Simulation summary

Compound  Space group  Case  Theory  Theoretical band gap [eV]
trigonal ordered Sn₀.₁₂₅Ge₀.₂₅Si₀.₆₂₅  P3m1  at 4 GPa  DFT-PBEsol  0.00